First-principles data

formula, space group, functional, result
monoclinic Li47MoO23N, Pm, r2SCAN meta-GGA, mass per unit volume 2.35 g/cm^3; energy relative to the most stable decomposition products 173 meV per atom; atomisation energy per atom 3.84 eV atom⁻¹
trigonal Mg4In4SiTe12, P3, HSE06 hybrid DFT, calculated energy gap 1.00 eV